DFT results

formula  space group  case  theory  remark  result
SnPt2SSe5  P3m1  -  HISS  -  theoretical largest E_g near the Fermi energy 0.733 eV; theoretical energy gap between occupied and unoccupied states 0.733 eV
YAlC(1 1 0) slab  Cmcm  9.7-Å-thick slab  PBEsol  -  density of electronic states g(E) within roughly 0.2 eV on either side of the Fermi level 0.528 states/eV per atom
VHf4TaC6  P1  -  r2SCAN  -  a-axis length 3.207 Å; b-axis lattice constant 6.417 Å; unit-cell edge length c 7.167 Å
Sc3As2Se(1 0 0) slab  Immm  7.6-Å-thick slab  rMS-RPBEl  -  workfunction 3.41 eV
SnBiSbTe4  P2/m  sheet, 1 layer  HSE06  -  theoretical band gap 0.97 eV
NbF4  I4/mmm  two-dimensional structure, 1-layer slab  r2SCAN+rVV10  -  density of electronic states g(E) within roughly 0.2 eV on either side of the Fermi level 0.318 states/eV per atom
Ta4WRu  P4/mmm  (110) surface, 4.5 Å film  HSE06  -  density of electronic states g(E) within roughly 0.2 eV on either side of the Fermi level 0.848 states/eV per atom
In3Ga5Se4S4  P1  As_S defect (site 2 of 4), 1 of 8 replaced  TASK  doubtful: the moment doesn't fit the electron count, so bands are partly filled on this k-mesh  net spin magnetic moment per cell 0.775 μ_B; maximum spin magnetic moment on a single atom 0.107 μ_B
Sr2Ir4SnSb3  P-4m2  neutral Sb_Ir defect (site 3 of 3), supercell of 30 atoms  HSE06  -  density of electronic states g(E) within roughly 0.4 eV on either side of the Fermi level 0.407 states/eV per atom
Ir2InO6  P-31m  -  HISS  doubtful: the cell's symmetry or starting geometry may have kept it from a lower structure  net magnetic moment μ 0.33 μB/atom
RbNbCl6  R-3  -  PBEsol  -  a-axis length 9.432 Å; unit-cell edge length c 8.547 Å; density ρ 2.958 g/cm^3; average nearest-neighbor distance 2.494 Å; mean nearest-neighbour (NN) separation for chlorine 2.353 Å
Sr4Ca3(1 1 0) slab  I4/mmm  9.7-Å-thick slab  optB88-vdW  -  theoretical band gap 0.00 eV
L12 Fe3Ga  -  Hg_Ga defect, 1 of 8 replaced  TM  doubtful: it includes the strain energy of another functional's geometry  substitution energy 7.93 eV
AgC4NH3I  P-1  Ga substituting for C (site 3 of 4), 1 in 16  r2SCAN+D4  doubtful: it includes the strain energy of another functional's geometry  substitution energy 2.37 eV
MgCdZn2Se4  Pmm2  neutral Se_i defect, vs. pure elements, 32 atoms/cell  r2SCAN  -  formation energy E_f 1.60 eV
Ir3Zn  P-6m2  -  MACE-MPA-0 (machine-learned potential)  -  average volume per atom 14.4 A^3/atom